First-principles data

- o-HfO2 (Pca21), Y–vacancy complex (YHf–VO), charge +2, spin 1/2, on the O site with 3 Hf at a mean 2.10 Å, about C1 symmetry, nucleus: Hf with 7 O at 2.08 to 2.23 Å, 2.11 Å from the atom with the most spin: DD-PBE0 on HSE06 geometries (remark: the electron may be partly the host's own) spin density integrated over the atom's Voronoi cell -0.007 electrons
- 3C-SiC (F-43m), vanadium (V, which isn't a vacancy) on Si's site, 3C polytype, charge -1, spin 1, about Td symmetry, nucleus: Si with 4 C at 1.88 to 1.89 Å, 4.35 Å from the atom with the most spin, mean of 6 alike: r2SCAN on HSE06 geometries spin density integrated over the atom's Voronoi cell 0.001 electrons